Calculated properties

## bare C54-TiSi2(001), F atom (bonded to C; F-C 1.35 Å; one of 3 alike) of intact adsorbed hexafluoroacetylacetone (enol), coverage 0.64 per nm²
r2SCAN on r2SCAN+rVV10 geometries results
remark: the thin slab distorts; the surface is metastable, as it has a lower form
Bader charge of F (ground state): -0.67 e
Bader charge of F (with the core hole, counting its charge): 0.04 e
adsorbate's gain of Bader electrons with the core hole (which overstates the charge transfer): 0.42
range of the initial-state F 1s shifts over the like atoms (highest less lowest): 0.15 eV

## fluorinated monoclinic HfO2(-111), with 18.3 F per nm², F atom (bonded to Hf of the surface) of reacted F2 (split into 2 × F (on Hf)), coverage 0.76 per nm²
r2SCAN on r2SCAN+rVV10 geometries results
remark: the surface is metastable, as it has a lower form; other products may be lower
Bader charge of F (ground state): -0.68 e
Bader charge of F (with the core hole, counting its charge): 0.04 e
adsorbate's gain of Bader electrons with the core hole (which overstates the charge transfer): 0.30